formula	symmetry	method	calculated absorption onset energy minus bandgap [eV]	optical absorption edge at 10 μm⁻¹ (direct transitions only) [eV]	α_direct at λ = 589 nm [per μm]	η_max of an ideal 0.5 μm thick solar cell (direct transitions only) [%]
tetragonal CuTlSe	P4/nmm	r2SCAN+rVV10 shifted to the HSE06 gap	1.10	1.60	30	3.5